Simulation summary

formula, system, method, remark, result
corundum (Al2O3), "yttrium-silicon pair (Y_Al–Si_Al), in its lowest form at each charge", hybrid DFT (HSE06), not checked against measurements, "ΔV_rel (q = +1, E_F = E_V) 9.7 Å^3; relaxation volume in charge state +1 with the Fermi level at the conduction band minimum 17.9 Å^3; dE_f/dε_∥ ((001) biaxial strain, tension positive, charge state +1, E_F = E_VBM) -263 meV/%; dE^f/dε under [100] uniaxial tension, charge state +1, E_F = E_V -92 meV/%"
4H-SiC, "titanium-oxygen pair (Ti_Si–O_C), in its lowest form at each charge", DFT (r2SCAN), not checked against measurements, "ΔV_rel (q = +1, E_F = E_V) 3.9 Å^3; relaxation volume in charge state +1 with the Fermi level at the conduction band minimum 4.2 Å^3; dE_f/dε_∥ ((001) biaxial strain, tension positive, charge state +1, E_F = E_VBM) -213 meV/%; dE_f/dε for uniaxial stress ∥ [100] (ε > 0 in tension, q = +1, E_F = E_VBM, min. over orientations) -99 meV/%; max ∂E_form/∂ε for [100] uniaxial stress, tension positive, maximum taken over orientations, charge state q = +1, ε_F = VBM -58 meV/%"
m-HfO2, "hydrogen-indium pair (H_i–In_Hf), in its lowest form at each charge", DD-r²SCAN, not checked against measurements, "ΔV_rel (q = +1, E_F = E_V) 4.1 Å^3; relaxation volume in charge state +1 with the Fermi level at the conduction band minimum 5.3 Å^3"